Measurements on MnTeO3 (Pnma) find a Néel temperature of 61 K (orthorhombic high-pressure form, MnSeO3 type) and a Curie-Weiss temperature of -130 K (orthorhombic high-pressure form, MnSeO3 type). orthorhombic MnTeO3 [Pnma, #62] was studied in r²SCAN+U, where its Neel temperature equals 47 K, its mean field temperature equals 65 K, its Curie Weiss temperature equals -72 K, its magnon bandwidth equals 6.8 meV and its fastest magnon speed equals 2.6 km/s. hexagonal Bi4Pd6Ca [P-6m2, #187] was studied in r2SCAN, where its states at the Fermi level equals 0.43 per eV per atom. Within r2SCAN, HfRuGa2 [P21/m] is found to have a volume of 16 Å³/atom. cubic Cu3Zr [Fm-3m, #225] was studied in r2SCAN, where its mean Bader charge (Zr) equals 1.57 e and its mean Bader charge (Cu) equals -0.52 e.